When Sc₃Y₂Ga₂N₇ in R3m (under an applied pressure of 12 GPa) is calculated with HSE06, the calculated smallest direct gap is 1.994 eV.
When La3NOS2 in C2/m is calculated with PBEsol, the calculated smallest direct gap is 1.820 eV.
When LaBiAl2O6 in P-3m1 is calculated with DD-r²SCANH, the calculated smallest direct gap is 4.523 eV and the median energy of the optical transitions is 9.957 eV.
When Sr₂ZrTiO₆ in P4/mmm (at the lattice parameters of Ca₂ZrTiO₆) is calculated with r2SCAN, the calculated smallest direct gap is 2.608 eV.
We ran TASK on Cd3Zn2Se3Te2 in Cm and found that its calculated smallest direct gap is 1.731 eV.
We ran GW (G0W0 from HSE06) on C6H12S2 in P-1 (at 0.5 GPa) and found that its calculated smallest direct gap is 5.298 eV.
When CsKNb₂O₆ in Amm2 (at the lattice parameters of RbKNb₂O₆) is calculated with LDA, the calculated smallest direct gap is 2.783 eV.
When NaZrPO₅ in C2/c is calculated with HSE06, the calculated smallest direct gap is 5.915 eV and the median energy of the optical transitions is 12.05 eV.